At the AM05 level, hexagonal LiO (-4.5% (10-10) biaxial strain) shows a CBM effective mass of 1.03 mₑ.
According to LDA, AlZn3ScO6 [R3m] (pressurized to 4.5 GPa) has a CBM effective mass of 0.35 mₑ.
According to GGA-PBEsol, SnY2MgO6 [P-6m2] has a CBM effective mass of 0.56 mₑ.
At the HSE level, ordered Cd0.375Zn0.625S0.75Te0.25 [P3m1] shows a CBM effective mass of 0.17 mₑ.